First-principles data

| compound | method | remark | result |
|---|---|---|---|
| isolated Ru adatom on two pseudomorphic Rh layers grown on Ru(0001) | transition-state theory on PBEsol | not checked against measurements; functionals disagree on its spin; the added element's arrangement is assumed | single-path hopping rate in the most favorable direction at 25 °C 110000 s⁻¹; single-path hopping rate in the most favorable direction at 100 °C 3.6e+06 s⁻¹; single-path hopping rate in the most favorable direction at 250 °C 2e+08 s⁻¹; single-path hopping rate in the most favorable direction at 400 °C 1.8e+09 s⁻¹ |
| isolated Co adatom on Cu(100) with 25% Al in the top layer | transition-state theory on PBEsol with r²SCAN+rVV10's prefactor | not checked against measurements; the added element's arrangement is assumed | single-path hopping rate in the most favorable direction at 25 °C 0.18 s⁻¹; single-path hopping rate in the most favorable direction at 100 °C 86 s⁻¹; single-path hopping rate in the most favorable direction at 250 °C 99000 s⁻¹; single-path hopping rate in the most favorable direction at 400 °C 4.9e+06 s⁻¹ |
| one Rh adatom on Rh(111) with substitutional Ti at x = 0.25 in the first atomic layer | transition-state theory on RPBE with PBEsol's prefactor | not checked against measurements; the added element's arrangement is assumed | single-path hopping rate in the most favorable direction at 25 °C 9500 s⁻¹; single-path hopping rate in the most favorable direction at 100 °C 440000 s⁻¹; single-path hopping rate in the most favorable direction at 250 °C 3.5e+07 s⁻¹; single-path hopping rate in the most favorable direction at 400 °C 3.9e+08 s⁻¹ |
| a single Ru adatom on Mo(110) | transition-state theory on PBEsol with r²SCAN+rVV10's prefactor | the same calculation in r2SCAN+rVV10 missed its lab check on barriers | single-path hopping rate in the most favorable direction at 25 °C 0.46 s⁻¹; single-path hopping rate in the most favorable direction at 100 °C 160 s⁻¹; single-path hopping rate in the most favorable direction at 250 °C 120000 s⁻¹; single-path hopping rate in the most favorable direction at 400 °C 5e+06 s⁻¹ |
| isolated Cu adatom on Co(0001) with 25% Sb in the top layer | transition-state theory on r²SCAN+rVV10 with RPBE's prefactor | not checked against measurements; the added element's arrangement is assumed | single-path hopping rate in the most favorable direction at 25 °C 3.5e+06 s⁻¹; single-path hopping rate in the most favorable direction at 100 °C 4.9e+07 s⁻¹; single-path hopping rate in the most favorable direction at 250 °C 9.8e+08 s⁻¹; single-path hopping rate in the most favorable direction at 400 °C 5.2e+09 s⁻¹ |
| isolated Ru adatom on W(110) with 25% Zr in the top layer | transition-state theory on PBEsol with r²SCAN+rVV10's prefactor | not checked against measurements; the added element's arrangement is assumed | single-path hopping rate in the most favorable direction at 25 °C 6.5e-19 s⁻¹; single-path hopping rate in the most favorable direction at 100 °C 9.4e-13 s⁻¹; single-path hopping rate in the most favorable direction at 250 °C 9.8e-06 s⁻¹; single-path hopping rate in the most favorable direction at 400 °C 0.076 s⁻¹ |
| single O adatom on the Ir(111) surface | transition-state theory on RPBE with r²SCAN+rVV10's prefactor | the same calculation in r2SCAN+rVV10 missed its lab check on barriers | single-path hopping rate in the most favorable direction at 25 °C 150000 s⁻¹; single-path hopping rate in the most favorable direction at 100 °C 5.7e+06 s⁻¹; single-path hopping rate in the most favorable direction at 250 °C 3.5e+08 s⁻¹; single-path hopping rate in the most favorable direction at 400 °C 3.4e+09 s⁻¹ |
| single Ti adatom on a monolayer of Ti adopting the in-plane lattice of Ta(110) | transition-state theory on r²SCAN+rVV10 with PBEsol's prefactor | not checked against measurements; functionals disagree on its spin; the added element's arrangement is assumed; only a scale, as the barrier is under 3 kT | single-path hopping rate in the most favorable direction at 400 °C 1.8e+11 s⁻¹ |
| single Nb adatom on one-layer MoS2 | transition-state theory on r²SCAN+rVV10 | this method missed its lab check on barriers | single-path hopping rate in the most favorable direction at 25 °C 17 s⁻¹; single-path hopping rate in the most favorable direction at 100 °C 3700 s⁻¹; single-path hopping rate in the most favorable direction at 250 °C 1.6e+06 s⁻¹; single-path hopping rate in the most favorable direction at 400 °C 4.9e+07 s⁻¹ |